Simulation summary

BaSF (space group C2/m) / DFT-r2SCAN / pressure coefficient dω/dp of the highest optical phonon 5.5 cm-1/GPa / mode Grüneisen parameter of the highest-frequency phonon 0.52 / minimum of −∂ln ω_i/∂ln V over modes with ω_i ≥ 50 cm-1 0.4 / bulk modulus B 47 GPa
CaZrN2 (space group R-3m), holes / HSE06 with spin–orbit coupling / maximum power factor divided by relaxation time at 600 K with a Seebeck coefficient magnitude of at least 100 μV/K 17 ×10¹⁰ W/(m K² s)
Ca2CoZrO6 (space group P21/c) / r2SCAN+U / single-axis rms displacement u_rms (Ca, 298 K) 0.082 angstrom / single-axis rms displacement u_rms (Co, 298 K) 0.051 angstrom / single-axis rms displacement u_rms (Zr, 298 K) 0.057 angstrom / single-axis rms displacement u_rms (O, 298 K) 0.079 angstrom
Pd2P2O7 (space group C2/c) / r2SCAN with spin–orbit coupling (remark: The undoped crystal's own electrons and holes change the coefficient by 10 μV/K or more up to 10¹⁹ per cm³ at 900 K, and the second set's often at heavier doping and lower temperature too. Those values, of which some even have their sign reversed, hang on the gap, and on giving electrons and holes the same relaxation time. r2SCAN usually makes a gap too narrow. HSE06 gives these bands a gap of 2.85 eV; The holes are so heavy that they may hop rather than move in bands, which the calculation assumes) / 600 K conductivity-to-relaxation-time ratio (undoped) 0.00027 ×10¹⁸ per Ω m s / 900 K conductivity-to-relaxation-time ratio (undoped) 0.015 ×10¹⁸ per Ω m s
Ag2Mg3F8 (space group C2/m), at 300 K / DFT-r2SCAN / median speed of heat-carrying phonons along the highest-κ direction 1.7 km/s / median lifetime of phonons carrying heat along the best-conducting direction 3.2 ps
Mo3Te2Se2S2 (space group P3m1), holes / r2SCAN with spin–orbit coupling (remark: The undoped crystal's own electrons and holes change the coefficient by 10 μV/K or more up to 10²⁰ per cm³ at 300 K, up to 10²¹ at 600 K and up to 10²¹ at 900 K, and the second set's often at heavier doping and lower temperature too. Those values hang on the overlap, and on giving electrons and holes the same relaxation time. r2SCAN can close a real gap. HSE06 gives these bands no gap) / thermopower at 600 K for a doping level of 1e+18 cm⁻³ 10 μV/K / thermopower at 600 K for a doping level of 1e+19 cm⁻³ 13 μV/K / thermopower at 600 K for a doping level of 1e+20 cm⁻³ 32 μV/K / thermopower at 600 K for a doping level of 1e+21 cm⁻³ 52 μV/K
gamma-Si3N4 (space group Fd-3m) / DFT-r2SCAN / single-axis rms displacement u_rms (Si, 298 K) 0.045 angstrom / single-axis rms displacement u_rms (N, 298 K) 0.049 angstrom
SrGeF (space group R-3m), at 600 K / DFT-r2SCAN / a-axis κ_ph within one 100 nm crystallite 2.6 W/m·K / lattice thermal conductivity κ_L of an individual 100 nm crystallite along the b axis 2.6 W/m·K / intragrain lattice thermal conductivity along c for a grain size of 100 nm 2.5 W/m·K
Ba4MgSi2N6 (space group Fddd), T = 300 K / DFT-r2SCAN / 50% quantile of the κ_L-weighted phonon frequency distribution 88 cm⁻¹ / 90% quantile of the κ_L-weighted phonon frequency distribution 367 cm⁻¹
Ca3SeS2 (space group P-3m1) / DFT-r2SCAN / electron–LO-phonon coupling constant α_e 1.50 / polaronic binding energy of a conduction electron 61 meV / e⁻ polaron eff. mass 0.57 m_e / Fröhlich coupling constant α for holes 1.87 / hole polaron stabilization energy 76 meV / polaronic hole mass 1.1 m_e
Pr2NCl3 (space group Ibam) / DFT-HSE06 / ion-clamped dielectric constant 3.96 / n 1.99 / refractive index anisotropy (Δn) 0.107 / reflectance R (hν < E_g) 0.109 / electronic polarisability 17.3 Å³ per formula unit
BaMg(CO3)2 (space group R-3c), electrons / HSE06 with spin–orbit coupling / maximum power factor divided by relaxation time at 300 K with a Seebeck coefficient magnitude of at least 100 μV/K 6.2 ×10¹⁰ W/(m K² s)
θ-TaN (space group P-6m2) / r2SCAN with spin–orbit coupling (remark: The undoped crystal's own electrons and holes change the coefficient by 10 μV/K or more up to 10¹⁹ per cm³ at 300 K, up to 10²⁰ at 600 K and up to 10²⁰ at 900 K, and the second set's often at heavier doping and lower temperature too. Those values hang on the overlap, and on giving electrons and holes the same relaxation time. r2SCAN can close a real gap. HSE06 gives these bands no gap) / 300 K intrinsic carrier concentration 3.1e+19 cm^-3 / 600 K intrinsic carrier concentration 5.5e+19 cm^-3 / 900 K intrinsic carrier concentration 8.9e+19 cm^-3
BaGeIrO6 (space group P312), at 600 K / DFT-r2SCAN / cubic anharmonic force as a percentage of the harmonic force at classical thermal displacements 20 / percentage contribution of four-phonon processes to the scattering of heat-carrying phonons 11 / off-diagonal contribution to lattice thermal conductivity in percent 10
Ba8V7O22 (space group C2/m) / r2SCAN+U / Ba a-axis RMS displacement at 298 K 0.094 angstrom / rms vibrational amplitude of Ba in the b direction at 298 K 0.101 angstrom / rms displacement of Ba along c at 298 K 0.083 angstrom / V a-axis RMS displacement at 298 K 0.072 angstrom / rms vibrational amplitude of V in the b direction at 298 K 0.073 angstrom / rms displacement of V along c at 298 K 0.069 angstrom
Cs4CdNi3F12 (space group R-3m) / r2SCAN+U / mean Cs on-site force constant 45 N/m / mean Cd on-site force constant 155 N/m / mean Ni on-site force constant 229 N/m / mean F on-site force constant 87 N/m